First-principles data

When hexagonal CsPbCO3H in P-6m2, #187 is calculated with WC, the calculated band gap is 1.12 eV.

When trigonal GeMn2F6 in P-31m, #162 is calculated with GGA-PBEsol, the calculated band gap is 2.14 eV.

When tetragonal AgSe in I4/m, #87 (+2.4% [001] uniaxial strain, lateral dimensions fixed) is calculated with DFT-LDA, the calculated band gap is 0.00 eV.

We ran HSE on Cu3AgSn2S4Se2 in P1 and found that its calculated band gap is 0.66 eV.

We ran PBEsol+SOC on rock-salt YSe in Fm-3m and found that its calculated band gap is 0.00 eV. In the lab, YSe (Fm-3m) shows a band gap of 0 eV (a metal, no gap).

We ran HSE on orthorhombic PbCd2SSe2 in Imm2, #44 and found that its calculated band gap is 1.73 eV.

When Eu2MgZnAl6 in C222 is calculated with HISS, the calculated band gap is 0.00 eV.

When cubic K2HfPoO6 in Fm-3m, #225 is calculated with SCAN+rVV10, the calculated band gap is 0.91 eV.

When monoclinic LaAlCl6 in C2, #5 is calculated with HSE06+D3 (remark: doubtful: two programs disagree under rev-vdW-DF2), the calculated band gap is 5.84 eV.

We ran DFT-LDA on KRuBi2O6 in R3 and found that its calculated band gap is 0.00 eV.

When NiAs-type niobium monosulfide (+1.5% uniaxial deformation along [1-100]) is calculated with HSE, the calculated band gap is 0.00 eV.

When orthorhombic MnCu2B4 in Immm, #71 is calculated with HSE, the calculated band gap is 0.00 eV.

When C12H7NO3 in P-1 (at 3 GPa) is calculated with optB88-vdW, the calculated band gap is 1.76 eV.

We ran HSE06+D3(BJ) on monoclinic C12H12O4 in C2/m, #12 and found that its calculated band gap is 6.11 eV.

We ran sX-LDA on AgCu2PTe4 in Aem2 and found that its calculated band gap is 0.00 eV.

We ran GW (G0W0@r²SCAN) on orthorhombic ordered K0.25Rb0.75LiTe in Amm2, #38 and found that its calculated band gap is 3.81 eV.